Computed values

[r2SCAN meta-GGA] VO [P4/nmm], (100) surface, 7.0 Å film: work function φ = 3.56 eV
[r2SCAN meta-GGA] orthorhombic CrPt5 [Cmmm]: enthalpy of formation = -0.24 eV/atom
[r2SCAN meta-GGA] Au3Cu5 [Cmmm]: average DOS within approximately ±0.4 eV of the Fermi level = 0.268 states/eV per atom
[r2SCAN meta-GGA] tetragonal Sc4NiIn3 [P4/mmm], gallium substitutional on indium (site 1 of 2), sublattice concentration 1/12: unit-cell parameter a = 3.198 Å, unit-cell edge length c = 15.98 Å, average distance from the dopant site to its 12 nearest neighbors = 3.114 Å, change in average atomic volume = -1.050 %
[r2SCAN+D3(BJ)-ATM] hexagonal Nb2CN [P-6m2], oxygen substitutional on nitrogen (site 2 of 2), sublattice concentration 1/12: average DOS within approximately ±0.4 eV of the Fermi level = 0.421 states/eV per atom
[HSE06 hybrid DFT] HgAlSCl [P3m1], (11-20) surface, 9.1 Å film: average nearest-neighbour interatomic distance = 2.508 Å, film thickness measured between the outermost atomic centers = 10.58 Å, separation of the closest pair of atoms = 2.079 Å
[r2SCAN meta-GGA] tetragonal Hf2Ge [I4/mcm], ruthenium substitutional on hafnium, sublattice concentration 1/16: unit-cell parameter a = 6.515 Å, unit-cell edge length c = 5.320 Å, average distance from the dopant site to its 15 nearest neighbors = 3.161 Å, change in average atomic volume = -1.946 %
[OFR2] orthorhombic TaNb2B4 [Immm]: calculated band gap = 0.00 eV